Computed values

A free-standing 2D crystal of Zr₂TaS₆ was studied in DFT-r2SCAN, where its electron work function equals 5.26 eV. Within DFT-HSE06, a (010)-oriented surface of HgGeSe (P2₁/m) (slab thickness = 9.9 Å) is found to have a calculated bandgap energy of 0.42 eV. Neutral hydrogen in an interstitial position (Hᵢ) in Mo₂Si₃C₅ (Cm) (supercell size: 30 atoms) was studied in DFT (LDA) (remark: doubtful: the average over energy may be far from the value at the Fermi level itself, and can even change the other way), where its density of states N(E) averaged over approximately E_F ± 0.4 eV equals 0.359 states/eV per atom. A (110)-oriented surface of Zr₃ZnN (Cmcm) (slab thickness = 9.5 Å) was studied in DFT-HSE06, where its density of states N(E) averaged over approximately E_F ± 0.2 eV equals 0.608 states/eV per atom. The (10-10) surface of YPdZn (P-62m) (18.7 Å film) was studied in DFT-PBEsol, where its density of states N(E) averaged over approximately E_F ± 0.2 eV equals 0.717 states/eV per atom. MoPd₂Ge₃ (Pmc2₁) was studied in DFT-HSE06, where its density of states N(E) averaged over approximately E_F ± 0.4 eV equals 0.235 states/eV per atom. Within LDA+SOC, germanium at the indium position (GeIn) in blue gold (AuIn₂) (1 out of 16) is found to have a density of states N(E) averaged over approximately E_F ± 0.4 eV of 0.334 states/eV per atom. A (010) film of CaPtGa2 (about 10 Å thick) was studied in DFT (LDA), where its electron work function equals 3.03 eV.